AlBNAs (space group No. 25)
functional: DFT-PBEsol
cell volume per atom: 12.2 Å³ per atom

Ge₃Si (space group No. 8), (001)-plane biaxial strain: -1.5%
functional: PET-MAD-S 1.6 (machine-learned potential)
cell volume per atom: 21.7 Å³ per atom